Compound	Symmetry	Method	Bulk elastic modulus [GPa]
Sr3Ru2O9	P-1	DFT (r2SCAN)	66
cubic perovskite KBiO3	Pm-3m	r2SCAN+rVV10	114
Sc2Si	No. 140	DFT (r2SCAN)	79
actinium(III) oxide (Ac2O3)	No. 164	DFT (r2SCAN)	108
CoF6Sn	No. 148	r2SCAN+U	25
TiMnFe4	F-43m	DFT (r2SCAN)	155
MgPd2Tb2	No. 127	DFT (r2SCAN)	81
LaLuTe6	Amm2	r2SCAN+rVV10	45
BNdPt2	No. 180	DFT (r2SCAN)	154
Mo6Se8Y	No. 148	DFT (r2SCAN)	80
Na2Pd3Tl	R-3m	DFT (r2SCAN)	75
Hg2Cd	I4/mmm	r2SCAN+rVV10	50
AuTe4Y5	No. 87	r2SCAN+rVV10	62
Cu2CoB2O6	P21/c	r2SCAN+U	112
CdSSe4Zn4	No. 82	r2SCAN+rVV10	67
AgBi3	R-3m	r2SCAN+rVV10	61
NiSr3Zn2	No. 62	r2SCAN+rVV10	27
N3Sc2Zr	No. 164	DFT (r2SCAN)	229
NiOsSb4	C2/m	r2SCAN+rVV10	115
Ta2Nb5W5	C2/m	DFT (r2SCAN)	230
LuSnSbO6	P312	DFT (r2SCAN)	164
ScHf5N6	C2/m	DFT-PBEsol	273
EuInLi4	No. 216	DFT (r2SCAN)	23
ThSbSe	P4/nmm	r2SCAN+rVV10	87
Co2Ge4Ho3	No. 12	DFT (r2SCAN)	102
SiTe4Zn2	No. 121	DFT (r2SCAN)	33
zirconium nickel tin (ZrNiSn)	No. 186	DFT (r2SCAN)	123
HfNiAs	Pnma	DFT (r2SCAN)	179
MnNa2O8S2	No. 15	r2SCAN+U+rVV10	50
Sc5Zr3N8	R-3m	DFT (r2SCAN)	231
SrCdGe	Pnma	DFT (r2SCAN)	49
IrMnO4	No. 109	r2SCAN+rVV10	277